First-principles data

Within PET-MAD, by classical dynamics, Na2CdS2 (Pbcn) (element: Na, temperature: 600, vacancies: 2) is found to have a log₁₀ of the MD-simulated 600 K Na ionic conductivity σ (Na vacancy fraction 2%, universal MLIP, may be an upper limit) of -0.58 S/cm and an Arrhenius barrier E_act for Na diffusion at a vacancy fraction of 2% on Na sites, by MD with a universal ML force field of 0.29 eV.